Computed values

At the r²SCAN level, Ca$_{4}$SnS$_{5}$ (I4) (T = 300 K) shows a phonon thermal conductivity along the a axis of 4.1 W/m-K, a κ$_{ph}$ ∥ b of 4.1 W/m-K and a c-axis lattice thermal conductivity of 5.2 W/m-K.
At the r²SCAN level, MgSbAsO$_{6}$ (P$\bar{3}$1c) (T = 300 K) shows a phonon thermal conductivity of 12 W/m-K, an isotopically pure κ$_{ph}$ of 12 W/m-K, a phonon thermal conductivity for a grain size of 100 nm of 7.5 W/m-K, a lattice component of thermal diffusivity of 4.4 mm²/s, an isochoric heat capacity per unit volume of 2.68 MJ/(m³ K) and a heat-capacity-weighted anharmonic phonon linewidth as a percentage of frequency of 1.1.
At the r²SCAN level, Y$_{2}$ZrS$_{5}$ (Pnma) (T = 300 K) shows a phonon thermal conductivity along the a axis of 2.8 W/m-K, a κ$_{ph}$ ∥ b of 3.6 W/m-K and a c-axis lattice thermal conductivity of 3.5 W/m-K.
According to r²SCAN+U, CaFe$_{3}$O$_{5}$ (Cmcm) (T = 600 K) has a phonon thermal conductivity of 3.1 W/m-K, an isotopically pure κ$_{ph}$ of 3.1 W/m-K, a phonon thermal conductivity for a grain size of 100 nm of 2.7 W/m-K, a lattice component of thermal diffusivity of 0.84 mm²/s, an isochoric heat capacity per unit volume of 3.64 MJ/(m³ K) and a heat-capacity-weighted anharmonic phonon linewidth as a percentage of frequency of 6.7.
According to r²SCAN+rVV10, Ga2SiTe (I-42d) (at 300 K) has a phonon thermal conductivity along the a axis of 13 W/m-K, a κ$_{ph}$ ∥ b of 13 W/m-K and a c-axis lattice thermal conductivity of 11 W/m-K.
According to r²SCAN+U, CoFeTa$_{4}$O$_{12}$ (Cmmm) (T = 600 K) has a phonon thermal conductivity along the a axis of 3.4 W/m-K, a κ$_{ph}$ ∥ b of 3.4 W/m-K and a c-axis lattice thermal conductivity of 3.0 W/m-K.
According to r²SCAN, Ba$_{7}$Cl$_{2}$F$_{12}$ (P$\bar{6}$) (T = 300 K) has a phonon thermal conductivity along the a axis of 1.0 W/m-K, a κ$_{ph}$ ∥ b of 1.0 W/m-K and a c-axis lattice thermal conductivity of 1.2 W/m-K.
According to r²SCAN, α-Fe$_{6}$Ga$_{5}$ (T = 300 K) (remark: metallic, and in good metals electrons carry most of the heat; the lattice part leaves out scattering by electrons, so may be too high) has a phonon thermal conductivity along the a axis of 2.5 W/m-K, a κ$_{ph}$ ∥ b of 2.1 W/m-K and a c-axis lattice thermal conductivity of 2.2 W/m-K.
According to r²SCAN, strontium metatantalate (SrTa$_{2}$O$_{6}$) (P4/mmm) (T = 600 K) has a phonon thermal conductivity of 4.3 W/m-K, an isotopically pure κ$_{ph}$ of 4.3 W/m-K, a phonon thermal conductivity for a grain size of 100 nm of 3.9 W/m-K, a lattice component of thermal diffusivity of 1.5 mm²/s, an isochoric heat capacity per unit volume of 2.81 MJ/(m³ K) and a heat-capacity-weighted anharmonic phonon linewidth as a percentage of frequency of 6.6.
According to r²SCAN, marcasite-type ruthenium ditelluride (Pnnm) (T = 300 K) has a phonon thermal conductivity along the a axis of 22 W/m-K, a κ$_{ph}$ ∥ b of 21 W/m-K and a c-axis lattice thermal conductivity of 26 W/m-K.
According to r²SCAN, Ca2HfO4 (Pbam) (at 600 K) has a phonon thermal conductivity along the a axis of 3.4 W/m-K, a κ$_{ph}$ ∥ b of 3.1 W/m-K and a c-axis lattice thermal conductivity of 7.0 W/m-K.
At the r²SCAN level, Ca2MnWN4 (Pmn21) (at 300 K) shows a phonon thermal conductivity along the a axis of 10 W/m-K, a κ$_{ph}$ ∥ b of 6.6 W/m-K and a c-axis lattice thermal conductivity of 10 W/m-K.
According to r²SCAN, Ba$_{2}$CrN$_{3}$ (P$\bar{1}$) (T = 600 K) has a phonon thermal conductivity along the a axis of 1.3 W/m-K, a κ$_{ph}$ ∥ b of 1.6 W/m-K and a c-axis lattice thermal conductivity of 1.7 W/m-K.
At the r²SCAN+U level, Cr$_{2}$(PO$_{4}$)(P$_{2}$O$_{7}$) (C2/c) (T = 600 K) shows a phonon thermal conductivity along the a axis of 2.6 W/m-K, a κ$_{ph}$ ∥ b of 2.4 W/m-K and a c-axis lattice thermal conductivity of 3.3 W/m-K.
At the r²SCAN+rVV10 level, KScTeSe (R3m) (T = 300 K) shows a phonon thermal conductivity along the a axis of 4.2 W/m-K, a κ$_{ph}$ ∥ b of 4.2 W/m-K and a c-axis lattice thermal conductivity of 2.5 W/m-K.
According to r²SCAN, orthorhombic Sr2Si (Pnma) (at 600 K) has a phonon thermal conductivity of 0.82 W/m-K, an isotopically pure κ$_{ph}$ of 0.82 W/m-K, a phonon thermal conductivity for a grain size of 100 nm of 0.72 W/m-K, a lattice component of thermal diffusivity of 0.66 mm²/s, an isochoric heat capacity per unit volume of 1.23 MJ/(m³ K) and a heat-capacity-weighted anharmonic phonon linewidth as a percentage of frequency of 4.9.